Compound  Symmetry  Case  Theory  Remark  ΔE_sub [eV]
hexagonal Ni₃Sn  P6₃/mmc, No. 194  Au replacing Sn, 1 of 6 replaced  DFT-PBEsol  -  1.27
skutterudite SrRu₄Sb₁₂  -  As replacing Sb, 1 of 24 replaced  r2SCAN+SOC  doubtful: it includes the strain energy of another functional's geometry  0.03
ThSi2-type yttrium disilicide  I4₁/amd, No. 141  Pb replacing Y, 1 of 10 replaced  DFT-PBEsol  -  3.65
tetragonal palladium(II) sulfide  -  Zr replacing Pd (site 3 of 3), 1 of 16 replaced  DFT-r2SCAN  -  -2.36